Computed values

RPBE gives the (11-20) surface of CoAg in P-6m2 (5.4 Å film) a near-Fermi-level density of states (DOS, window half-width ≈ 0.2 eV) of 1.179 states/eV per atom, a spin polarization near EF of -73.57 % and a largest local magnetic moment (spin contribution) of 1.850 μB.